First-principles data

Task: estimate the r2SCAN result for a neutral Ba interstitial in Ba2AuP (space group R-3m) (28-atom cell).
Answer: largest shift of a host atom 2.432 Å

Q: What does r2SCAN give for neutral N at an interstitial site in IrCo2Al4 (space group R-3m, no. 166) (supercell size: 28 atoms)?
A: The largest shift of a host atom is 0.231 Å.

Q: What does r2SCAN give for neutral H at an interstitial site in NbPdGe (space group P-62m, no. 189) (supercell size: 27 atoms)?
A: The largest shift of a host atom is 0.117 Å.

Task: estimate the r2SCAN result for neutral N at an interstitial site in Sr3Ta4O12 (space group Im-3, no. 204) (supercell size: 38 atoms).
Answer: largest shift of a host atom 1.349 Å